r2SCAN meta-GGA run on a-In–Ga–Zn–O with cation ratio In:Ga:Zn = 5:1:6, O atom (bonded to 4 Zn at 1.95 to 2.08 Å), melt-quench model no. 4, without defects (remark: such values missed their lab check; a learned potential made the glass) finished: ¹⁷O quadrupolar coupling constant C_Q = -2.85 MHz, electric-field-gradient (EFG) asymmetry η = 0.87
HSE06 on r2SCAN geometries run on amorphous InGaZnO4, O atom (bonded to 2 In and 2 Ga; to 2 In and 1 Ga without the defect; 2.93 Å from the defect) at an O vacancy holding one H (charge -1; as H on metal; the missing O was bonded to 1 In, 1 Ga and 1 Zn; nearest metals In at 1.5 Å, Ga at 1.6 Å, Ga at 2.6 Å, Ga at 3.5 Å and Ga at 3.6 Å) (remark: such values missed their lab check; a learned potential made the glass; the structure isn't a minimum in HSE06; metals trap two of the electrons, and in HSE06 such forms are almost never as stable as charge +1) finished: ¹⁷O quadrupolar coupling constant C_Q = 3.45 MHz
LAK on r2SCAN geometries run on amorphous In-Zn oxide (In:Zn = 1:1), O atom (bonded to 1 In and 3 Zn; 3.56 Å from the defect) at interstitial H (charge -1; as H on metal; nearest metals Zn at 1.6 Å, In at 1.9 Å, Zn at 2.4 Å, Zn at 2.7 Å and In at 2.8 Å) (remark: such values missed their lab check; a learned potential made the glass; usually not the lowest form at this charge) finished: ¹⁷O quadrupolar coupling constant C_Q = 3.08 MHz
LAK on r2SCAN geometries run on a-In–Ga–Zn–O with cation ratio In:Ga:Zn = 3:1:1, O atom (neighbours In at 2.18 Å (which has 5 O), In at 2.22 Å (5 O), In at 2.36 Å (6 O), In at 2.39 Å (5 O); 2.61 Å from the defect) at an O vacancy holding one H (charge +1; as H on metal; the missing O was bonded to 3 In and 1 Ga; nearest metals Ga at 2.0 Å, In at 2.3 Å, In at 2.4 Å, In at 2.5 Å and In at 2.9 Å) (remark: such values missed their lab check; a learned potential made the glass) finished: ¹⁷O quadrupolar coupling constant C_Q = 1.97 MHz, electric-field-gradient (EFG) asymmetry η = 0.20
HSE06 on r2SCAN geometries run on amorphous In2O3, O atom (bonded to 3 In; 3.72 Å from the defect) at an O vacancy (charge +2; the missing O was bonded to 3 In; nearest metals In at 2.5 Å, In at 2.9 Å, In at 3.2 Å, In at 3.6 Å and In at 3.8 Å) (remark: such values missed their lab check; a learned potential made the glass; includes a lasting rearrangement of the glass) finished: ¹⁷O quadrupolar coupling constant C_Q = -4.90 MHz
r2SCAN meta-GGA run on amorphous In-Ga-Zn oxide (In:Ga:Zn = 2:1:1), O atom (bonded to 3 In at 2.10 to 2.23 Å), defect-free, quenched sample 6 (remark: such values missed their lab check; a learned potential made the glass) finished: ¹⁷O quadrupolar coupling constant C_Q = 3.42 MHz, electric-field-gradient (EFG) asymmetry η = 0.47
LAK on r2SCAN geometries run on a-In–Ga–Zn–O with cation ratio In:Ga:Zn = 1:2:1, O atom (neighbours Ga at 1.85 Å (which has 4 O), Zn at 1.95 Å (4 O), In at 2.09 Å (4 O); 3.35 Å from the defect) at an O vacancy (charge 0; the missing O was bonded to 1 In, 2 Ga and 1 Zn; nearest metals Ga at 1.6 Å, In at 1.6 Å, Zn at 1.9 Å, Ga at 3.2 Å and Ga at 3.2 Å) (remark: such values missed their lab check; a learned potential made the glass; includes a lasting rearrangement of the glass) finished: ¹⁷O quadrupolar coupling constant C_Q = 4.74 MHz, electric-field-gradient (EFG) asymmetry η = 0.44
LAK on r2SCAN geometries run on amorphous indium gallium oxide with an atomic In:Ga ratio of 1:1, O atom (bonded to 2 In and 1 Ga; 3.77 Å from the defect) at an O vacancy (charge +2; the missing O was bonded to 3 In and 1 Ga; nearest metals In at 2.2 Å, Ga at 2.3 Å, In at 2.5 Å, In at 2.6 Å and Ga at 3.8 Å) (remark: such values missed their lab check; a learned potential made the glass) finished: ¹⁷O quadrupolar coupling constant C_Q = -2.88 MHz
LAK on r2SCAN geometries run on a-In–Ga–Zn–O with cation ratio In:Ga:Zn = 1:1:2, O atom (bonded to 2 Ga and 1 Zn; 3.58 Å from the defect) at an O vacancy holding one H (charge +1; as H on metal; the missing O was bonded to 2 Ga and 1 Zn; nearest metals Ga at 1.8 Å, Ga at 2.1 Å, Ga at 3.2 Å, Zn at 3.4 Å and Zn at 3.4 Å) (remark: such values missed their lab check; a learned potential made the glass; includes a lasting rearrangement of the glass) finished: ¹⁷O quadrupolar coupling constant C_Q = 6.50 MHz
r2SCAN meta-GGA run on amorphous form of Ga2O3, O atom (bonded to 3 Ga; 3.75 Å from the defect) at an O vacancy holding one H (charge -1; as H on metal; the missing O was bonded to 3 Ga; nearest metals Ga at 1.7 Å, Ga at 1.9 Å, Ga at 2.2 Å, Ga at 2.7 Å and Ga at 3.2 Å) (remark: such values missed their lab check; a learned potential made the glass; metals trap two of the electrons, and in HSE06 such forms are almost never as stable as charge +1) finished: ¹⁷O quadrupolar coupling constant C_Q = 3.45 MHz, electric-field-gradient (EFG) asymmetry η = 0.69
LAK on r2SCAN geometries run on amorphous In-Ga-Zn oxide (In:Ga:Zn = 3:1:2), O atom (bonded to 2 In and 2 Zn at 1.98 to 2.21 Å) (the higher in coupling of 2 such), defect-free, quenched sample 2 (remark: such values missed their lab check; a learned potential made the glass; the sign means little, as η is near 1) finished: ¹⁷O quadrupolar coupling constant C_Q = -1.85 MHz
HSE06 on r2SCAN geometries run on amorphous In-Ga-Zn oxide (In:Ga:Zn = 1:3:6), O atom (bonded to 1 In, 1 Ga and 2 Zn at 1.88 to 2.25 Å), defect-free, quenched sample 3 (remark: such values missed their lab check; a learned potential made the glass) finished: ¹⁷O quadrupolar coupling constant C_Q = -2.98 MHz
HSE06 on r2SCAN geometries run on a-In–Ga–Zn–O with cation ratio In:Ga:Zn = 3:2:1, O atom (bonded to 1 In, 2 Ga and 1 Zn; 3.68 Å from the defect) at an O vacancy holding one H (charge +1; as H on metal; the missing O was bonded to 2 In and 1 Zn; nearest metals In at 1.9 Å, Zn at 2.3 Å, In at 2.6 Å, Ga at 2.9 Å and Ga at 3.3 Å) (remark: such values missed their lab check; a learned potential made the glass; includes a lasting rearrangement of the glass) finished: ¹⁷O quadrupolar coupling constant C_Q = 3.44 MHz
LAK on r2SCAN geometries run on a-In–Ga–Zn–O with cation ratio In:Ga:Zn = 10:1:1, O atom (bonded to 3 In and 1 Zn; 2.84 Å from the defect) at interstitial H (charge +1; as a hydroxyl; nearest metals Zn at 2.4 Å, In at 2.6 Å, Ga at 2.6 Å, In at 2.7 Å and In at 2.8 Å) (remark: such values missed their lab check; a learned potential made the glass) finished: ¹⁷O quadrupolar coupling constant C_Q = -1.19 MHz
LAK on r2SCAN geometries run on a-In–Ga–Zn–O with cation ratio In:Ga:Zn = 4:2:3, O atom (bonded to 2 In and 2 Zn; 3.78 Å from the defect) at interstitial H (charge -1; as a hydroxyl; nearest metals Zn at 2.3 Å, Ga at 2.3 Å, Zn at 2.6 Å, Zn at 2.7 Å and In at 2.7 Å) (remark: such values missed their lab check; a learned potential made the glass; metals trap two of the electrons, and in HSE06 such forms are almost never as stable as charge +1) finished: ¹⁷O quadrupolar coupling constant C_Q = 1.24 MHz
r2SCAN meta-GGA run on amorphous In-Ga-Zn oxide (In:Ga:Zn = 1:3:2), O atom (bonded to 2 Ga and 1 Zn; 3.12 Å from the defect) at an O vacancy (charge 0; the missing O was bonded to 1 In, 1 Ga and 1 Zn; nearest metals Zn at 1.5 Å, Ga at 1.6 Å, In at 2.5 Å, Ga at 3.1 Å and Ga at 3.1 Å) (remark: such values missed their lab check; a learned potential made the glass) finished: ¹⁷O quadrupolar coupling constant C_Q = 4.75 MHz, electric-field-gradient (EFG) asymmetry η = 0.65
r2SCAN meta-GGA run on a-In–Ga–Zn–O with cation ratio In:Ga:Zn = 1:1:4, O atom (bonded to 1 In, 1 Ga and 2 Zn; 3.48 Å from the defect) at interstitial H (charge -1; as a hydroxyl; nearest metals Zn at 2.5 Å, Zn at 2.5 Å, Zn at 2.5 Å, Zn at 2.6 Å and Zn at 3.1 Å) (remark: such values missed their lab check; a learned potential made the glass; metals trap two of the electrons, and in HSE06 such forms are almost never as stable as charge +1) finished: ¹⁷O quadrupolar coupling constant C_Q = 2.00 MHz, electric-field-gradient (EFG) asymmetry η = 0.85
r2SCAN meta-GGA run on a-In–Ga–Zn–O with cation ratio In:Ga:Zn = 2:1:2, O atom (bonded to 2 In, 1 Ga and 1 Zn at 1.88 to 2.34 Å), melt-quench model no. 2, without defects (remark: such values missed their lab check; a learned potential made the glass) finished: ¹⁷O quadrupolar coupling constant C_Q = 1.71 MHz, electric-field-gradient (EFG) asymmetry η = 0.39
HSE06 on r2SCAN geometries run on a-In–Ga–Zn–O with cation ratio In:Ga:Zn = 4:1:1, O atom (bonded to 2 In, 1 Ga and 1 Zn; 2.96 Å from the defect) at an O vacancy holding one H (charge +1; as H on metal; the missing O was bonded to 1 In and 2 Ga; nearest metals Ga at 1.8 Å, In at 2.3 Å, Ga at 2.7 Å, In at 3.6 Å and In at 3.6 Å) (remark: such values missed their lab check; a learned potential made the glass; the sign means little, as η is near 1) finished: ¹⁷O quadrupolar coupling constant C_Q = 2.41 MHz
r2SCAN meta-GGA run on amorphous gallium zinc oxide with an atomic Ga:Zn ratio of 1:5, O atom (bonded to 4 Zn; 2.94 Å from the defect) at an O vacancy holding one H (charge +1; as H on metal; the missing O was bonded to 4 Zn; nearest metals Zn at 1.7 Å, Zn at 2.1 Å, Zn at 2.8 Å, Zn at 3.2 Å and Zn at 3.6 Å) (remark: such values missed their lab check; a learned potential made the glass; includes a lasting rearrangement of the glass) finished: ¹⁷O quadrupolar coupling constant C_Q = -2.04 MHz, electric-field-gradient (EFG) asymmetry η = 0.83
r2SCAN meta-GGA run on amorphous In-Ga-Zn oxide (In:Ga:Zn = 2:1:3), O atom (bonded to 1 Ga and 2 Zn; 2.95 Å from the defect) at an O vacancy holding two H (charge 0; as two H on metals; the missing O was bonded to 1 In, 1 Ga and 2 Zn; nearest metals Ga at 1.9 Å, Zn at 2.1 Å, Zn at 2.1 Å, In at 2.4 Å and Zn at 3.3 Å) (remark: such values missed their lab check; a learned potential made the glass) finished: ¹⁷O quadrupolar coupling constant C_Q = -3.56 MHz, electric-field-gradient (EFG) asymmetry η = 0.81
r2SCAN meta-GGA run on a-In–Ga–Zn–O with cation ratio In:Ga:Zn = 5:1:3, O atom (bonded to 2 In and 2 Zn; 3.54 Å from the defect) at an O vacancy holding one H (charge -1; as H on metal; the missing O was bonded to 2 In, 1 Ga and 1 Zn; nearest metals In at 1.8 Å, In at 1.9 Å, In at 2.7 Å, In at 3.3 Å and Ga at 3.6 Å) (remark: such values missed their lab check; a learned potential made the glass; it may ionize in a larger cell; metals trap two of the electrons, and in HSE06 such forms are almost never as stable as charge +1) finished: ¹⁷O quadrupolar coupling constant C_Q = -2.25 MHz, electric-field-gradient (EFG) asymmetry η = 0.80
LAK on r2SCAN geometries run on amorphous indium zinc oxide with an atomic In:Zn ratio of 1:3, O atom (bonded to 2 In and 2 Zn; 3.10 Å from the defect) at an O vacancy holding one H (charge -1; as H on metal; the missing O was bonded to 1 In and 3 Zn; nearest metals Zn at 2.0 Å, Zn at 2.1 Å, Zn at 2.4 Å, In at 2.5 Å and Zn at 3.1 Å) (remark: such values missed their lab check; a learned potential made the glass; it may ionize in a larger cell; metals trap two of the electrons, and in HSE06 such forms are almost never as stable as charge +1; includes a lasting rearrangement of the glass) finished: ¹⁷O quadrupolar coupling constant C_Q = 2.91 MHz
HSE06 on r2SCAN geometries run on a-In–Ga–Zn–O with cation ratio In:Ga:Zn = 2:3:1, O atom (bonded to 2 In and 1 Ga; 3.89 Å from the defect) at an O vacancy (charge +2; the missing O was bonded to 2 In, 1 Ga and 1 Zn; nearest metals Ga at 1.7 Å, Zn at 2.1 Å, In at 2.4 Å, In at 2.5 Å and In at 3.5 Å) (remark: such values missed their lab check; a learned potential made the glass; includes a lasting rearrangement of the glass) finished: ¹⁷O quadrupolar coupling constant C_Q = 5.07 MHz